With r2SCAN+rVV10, we obtain for Pb8Tb18MnI18 (Cm, no. 8) (remark: 4f levels left out) a computed bandgap energy of 0.1 eV.
Calculations on a Mg5SeS4(01-18) slab (R-3m, no. 166) with r2SCAN+rVV10 yield a surface energy γ of 0.8 J m⁻².
With DFT-r2SCAN, we obtain for the (100) surface of Ni24Zn8N7 (Pm-3m) a surface energy γ of 1.5 J m⁻².
With r2SCAN+rVV10, we obtain for BeGa2Te4 (I-4, no. 82) a ρ of 5.52 g/cm³, a signed distance to the hull of all other phases (positive above) of -8 meV atom⁻¹ and a crystal binding energy relative to isolated atoms of 3.26 eV/atom.
Calculations on tongbaite (chrome carbide) with DFT-r2SCAN yield a computed bandgap energy of 0.0 eV. As measured, it has a band gap of 0 eV (metallic, no gap).
Calculations on danburite (CaSi2B2O8) with DD-RSH-CAM yield a computed smallest vertical gap relative to the band gap Eg, both from DD-RSH-CAM of 0.00 eV.
With r2SCAN+rVV10, we obtain for W3Se4 (R-3, no. 148) a magnetization M of 0.0 Bohr magnetons per atom.
With DFT-HSE06, we obtain for CsNaSbClF6 (Cmc21, no. 36) a computed bandgap energy of 5.5 eV.
With DFT-r2SCAN, we obtain for Dy2Ti2O7 (Fd-3m) a ρ of 6.89 g/cm³ and a signed distance to the hull of all other phases (positive above) of 13 meV atom⁻¹. Experiment gives Dy2Ti2O7 (Fd-3m) a density of 6870 kg/m³.
Calculations on Ta3Ir4Al2Sb3 (Fmm2) with a fit to the RPA's screening (on r2SCAN's bands) yield an inverse screening length μ of 1.39 Å⁻¹.
With DFT-r2SCAN, we obtain for Zr2BN (Cmcm, no. 63) a bulk modulus K of 210 GPa.
With r2SCAN+D4, we obtain for LuGeSe3 (P21/c, no. 14) an exfoliation energy per unit area of 31.1 meV/Å^2 and an E_exf (no vdW term) of 15.9 meV/Å^2.